Computed values

| Formula | Space group | System | Theory | Remark | Average volume per atom [Å^3/atom] |
|---|---|---|---|---|---|
| rhombohedral RuIr | R-3m | - | PET-OMat-S (machine-learned potential) | - | 14.2 |
| monoclinic BST50 | Cm | - | rigid-ion Morse (force field) | doubtful | 12.4 |
| monoclinic LiAg3Cl4 | C2/m | - | PET-MAD-S 1.6 (machine-learned potential) | - | 20.4 |
| La3YO6 | R-3 | -3% biaxial strain in the (0001) plane | DFT (PBE) | - | 17.2 |